monoclinic Hf2Se3 [P2_1/m, #11], neutral vacancy on the Se sublattice (V_Se) (5-fold site), 30-atom cell, Se-rich by HSE06 (remark: doubtful: it includes the strain energy of another functional's geometry) -> E_f 4.43 eV
orthorhombic In2AlN2As [Imm2, #44], neutral N-on-As antisite (N_As), 30-atom cell, from the pure elements by HSE06 (remark: doubtful: it includes the strain energy of another functional's geometry) -> E_f 0.26 eV
In3Ga5P8 [Cm], neutral In-on-Ga antisite (site 5 of 5), 48-atom cell, from the pure elements by r²SCAN -> E_f 0.24 eV
monoclinic MgAg3 [C2/m, #12], neutral Mg-on-Ag antisite (Mg_Ag) (site 3 of 3), 32-atom cell, Ag-rich by vdW-DF-C09 (remark: doubtful: it includes the strain energy of another functional's geometry) -> E_f 0.52 eV
monoclinic AgCd2GaSe4 [Cm, #8], neutral vacancy on the Se sublattice (V_Se) (next to 1 Ag and 3 Cd), 32-atom cell, from the pure elements by PET-OMat-S (machine-learned potential) -> E_f 1.93 eV
tetragonal Ir2ZnGa [P4/mmm, #123], neutral Zn-on-Ga antisite (Zn_Ga), 32-atom cell, from the pure elements by vdW-DF3-opt2 (remark: doubtful: it includes the strain energy of another functional's geometry) -> E_f 0.59 eV
tetragonal Rb2GeCl4Br2 [I4/mmm, #139], neutral vacancy on the Ge sublattice (V_Ge), 36-atom cell, from the pure elements by GAM (remark: doubtful: it includes the strain energy of another functional's geometry) -> E_f 6.25 eV
tetragonal TaW5Mo2 [I4/mmm, #139], neutral vacancy on the W sublattice (V_W) (next to 8 W), 32-atom cell, from the pure elements by r2SCAN-L (remark: doubtful: it includes the strain energy of another functional's geometry) -> E_f 4.02 eV
tetragonal Ni4AuGa3 [P4/mmm, #123], neutral vacancy on the Au sublattice (V_Au), 32-atom cell, from the pure elements by PET-OMat-S (machine-learned potential) -> E_f 1.19 eV
triclinic InGa5P3Sb3 [P1, #1], neutral Sb-on-Ga antisite (Sb_Ga) (site 2 of 5), 24-atom cell, from the pure elements by PBEsol (remark: doubtful) -> E_f 1.58 eV
rhombohedral Be2CdZn2Se5 [R3m, #160], neutral Se self-interstitial (Se_i), 40-atom cell, from the pure elements by PET-OMat-S (machine-learned potential) -> E_f 1.68 eV
W3MoSSe7 [Pm], neutral Se vacancy (site 3 of 7), 24-atom cell, from the pure elements by rVV10 -> E_f 2.82 eV
triclinic AgHg2I5 [P1, #1], neutral vacancy on the I sublattice (V_I) (site 4 of 5), 32-atom cell, from the pure elements by MS0 (remark: doubtful: it includes the strain energy of another functional's geometry) -> E_f 1.47 eV
TiTa2NbCo8 [Pmm2], neutral Co-on-Ta antisite (next to 12 Co, 2 Nb and 2 Ta), 24-atom cell, from the pure elements by SevenNet-0 (machine-learned potential) -> E_f 0.94 eV
rhombohedral LaPd4ZnAl2 [R-3m, #166], neutral Zn-on-Al antisite (Zn_Al), 32-atom cell, from the pure elements by vdW-DF-C09 (remark: doubtful: it includes the strain energy of another functional's geometry) -> E_f 0.70 eV
cubic HfCo2 [Fd-3m, #227], neutral vacancy on the Co sublattice (V_Co), 24-atom cell, Hf-rich by SevenNet-l3i5 (machine-learned potential) (remark: doubtful: the cells may differ in a second way, such as a distortion that only some of them made, so their differences needn't come from the stated change) -> E_f 1.40 eV